r2SCAN ΔSCF on r2SCAN+rVV10 geometries run on clean β-Ga2O3(010) surface, B atom (in BCl2; bonded to 2 Cl, and to 2 O of the surface) of reacted BCl3 (split into BCl2 (on Ga and O) and Cl (on Ga)), coverage 0.73 per nm² (remark: not checked against measurements; the surface is metastable, as it has a lower form; other products may be lower) finished: B 1s core-level shift with respect to B bound to 3 Cl atoms in gaseous BCl3 = -0.66 eV, B 1s CLS in the initial-state approximation, relative to B bonded to 3 Cl in an isolated BCl3 molecule = 0.61 eV, final-state relaxation contribution to the B 1s chemical shift from boron bonded to 3 chlorine atoms in the free BCl3 molecule = -1.27 eV
PBEsol on r2SCAN geometries run on Zn atom dissolved interstitially in amorphous Ru37Ta37N26, relaxed from the largest voids, mean over sites (remark: not checked against measurements; a learned potential made the glass) finished: solution energy relative to bulk Zn = 0.94 eV
r²SCAN run on BAs:Ge (F-43m, [Ge] = 2.3×10²¹ cm⁻³, 6.25% of the B sublattice), periodic array of neutral dopants, at the undoped r2SCAN lattice (remark: the same calculation in HSE06 missed its lab check) finished: optical effective mass change with SOC relative to the value without SOC (undoped host, rigid bands, equal electron count) = 0.0 %
rev-vdW-DF2 run on hydroxylated monoclinic HfO2(-111) with terminal and bridging OH densities of 2.3 and 2.3 nm⁻² respectively, band of the Hf-O stretch of OH bonded to Al and Hf (one mode per cell) at the reacting site after the step O-H* + AlMe3 → O-AlMe2* + CH4, 1.3 nm² cell (remark: the product may have lower forms) finished: average bond length for the stretching mode = 2.181 angstrom